Computed values

- elementary step BHF* + * → BF* + H* on Mo(321): rev-vdW-DF2 breaking B-H bond distance at the TS 1.44 angstrom, magnitude of the imaginary frequency at the transition state in the rigid-slab approximation 70 1/cm, q_ads(TS), net Bader charge -0.76 e, ZPE correction to E_a,fwd -0.05 eV